DFT results

Task: estimate the r2SCAN result for a (100)-oriented surface of orthorhombic LaScAl₂O₆ in Imm2 (film thickness 10.7 Å) (remark: doubtful: the cells may differ in a second way, such as a distortion that only some of them made, so their differences needn't come from the stated change).
Answer: γ_surf 1.32 J/m2

Task: estimate the PBEsol result for a (110)-oriented surface of tetragonal Ta₂W₂Mo in I4mm (film thickness 9.1 Å).
Answer: workfunction 4.76 eV